- AuBr(001)/PbZrO3(001) heterojunction: r2SCAN+rVV10 with HSE06 band edges VBM of AuBr relative to PbZrO3 -0.226 eV, CBM of AuBr relative to PbZrO3 -1.26 eV
- BiTeCl/WSeS van der Waals heterostructure: HSE06 with r2SCAN's spin-orbit shift computed energy gap of WSeS 1.90 eV, computed energy gap of BiTeCl 1.54 eV
- CuAl(001) on BeTe(100): r2SCAN+rVV10 with HSE06 band edges (remark: this method failed a lab check: a barrier's change between two metals on one substrate) n-type Schottky barrier 1.87 eV, p-type Schottky barrier 0.513 eV
- KCl(100)/YNiSb(100) heterojunction: r2SCAN+rVV10 with HSE06 band edges VBM of KCl relative to YNiSb -5.71 eV, CBM of KCl relative to YNiSb 0.485 eV
- RbC9 (C2/m): r²SCAN volume per atom 13.5 Å^3/atom
- two-layer Mg2Tl2Se5 slab: r2SCAN+rVV10 (remark: this method failed a lab check: work of separation) work of separation 0.280 J/m2
- Cd0.25Zn0.75O/Mg0.375Zn0.625O on ZnO(0001): HSE06 + SOC (remark: this method failed a lab check: barrier for holes) VBM of Cd0.25Zn0.75O relative to Mg0.375Zn0.625O 0.398 eV
- AlGaN (18.75% Al)/InAlN (12.5% In) heterojunction on a (0001) Al0.1875Ga0.8125N substrate: HSE06 + SOC CBM of In0.125Al0.875N relative to Al0.1875Ga0.8125N 0.436 eV, computed energy gap of Al0.1875Ga0.8125N 3.60 eV, computed energy gap of In0.125Al0.875N 4.38 eV
- ZrGa3 (I4/mmm): r²SCAN (remark: the crystal is unstable) energy liberated by reaction with solid Al 0.26 eV per Al atom
- ZrWNi6 (P-6m2, #187): r²SCAN crystal density 10.73 g/cm^3, decomposition energy (negative if stable) 34 meV/atom, E_coh 5.42 eV atom⁻¹, electronic density of states at the Fermi level N(EF) 0.45 per eV per atom
- AlGaAs2(110) covered by Ti5Si3: r²SCAN interfacial energy γ 0.859 J/m2
- Cmc21 Rb2S3(110) on Pnma SrV2O6(100): r2SCAN+rVV10 work of separation 0.275 J/m2, d_min (film–substrate) 2.79 Å, interface dipole (ID) -2.79 eV
- Fm-3m CsF(100) on Fm-3m SnF3(100): r2SCAN+rVV10 with HSE06 band edges VBM of CsF relative to SnF3 -3.07 eV, CBM of CsF relative to SnF3 0.309 eV
- cubic diamond (carbon): r²SCAN adhesion work on the Ni(001) surface (r2SCAN meta-GGA) 3.73 J/m2, r2SCAN interface energy with Ni(001) 4.02 J/m2, wetting ratio with the nickel (001) surface calculated using the r²SCAN meta-GGA 0.73
- Au(111) on hexagonal MoS2(0001): r2SCAN+rVV10 with HSE06 band edges (remark: this method failed a lab check: a barrier's change between two metals on one substrate) n-type Schottky barrier 0.610 eV, p-type Schottky barrier 0.836 eV [observed: Au on MoS2: Schottky barrier for electrons = 0.3 eV (five layers thick, back-gated transistor contact)]
- film of SrCl2(111) on KInTe2(100): r2SCAN+rVV10 work of separation 0.203 J/m2, d_min (film–substrate) 3.07 Å, interface dipole (ID) -0.129 eV
- TaWCo6 (P-6m2, #187): GGA-PBEsol shear modulus μ 150 GPa, E 384 GPa
- film of ZnTe(110) on RbHoSe2(10-14): r2SCAN+rVV10 work of separation 0.393 J/m2, d_min (film–substrate) 2.50 Å, interface dipole (ID) 1.05 eV
- Cd(0001) on Zr3GeO8(101): r2SCAN+rVV10 with HSE06 band edges (remark: this method failed a lab check: a barrier's change between two metals on one substrate) n-type Schottky barrier 1.80 eV, p-type Schottky barrier 3.91 eV
- film of Ba2PbO4(001) on Ca4Al6O13(100): r2SCAN+rVV10 work of separation 1.16 J/m2, d_min (film–substrate) 1.78 Å, interface dipole (ID) -0.967 eV
- In0.25Ga0.75N/Al0.3125Ga0.6875N on GaN(0001): HSE06 + SOC (remark: this method failed a lab check: barrier for holes) VBM of In0.25Ga0.75N relative to Al0.3125Ga0.6875N 0.505 eV
- Ge/GaAsSb (62.5% Sb) heterojunction on a (110) In0.3125Al0.25Ga0.4375As substrate: HSE06 + SOC (remark: this method failed a lab check: barrier for electrons) CBM of GaAs0.375Sb0.625 relative to Ge 0.468 eV
- Ti3InB4(0001) (P-6m2, #187): r²SCAN E_surf 1.83 J/m2
- InP(100)/LaOS(201) heterojunction: r2SCAN+rVV10 with HSE06 band edges VBM of InP relative to LaOS 0.379 eV, CBM of InP relative to LaOS -0.753 eV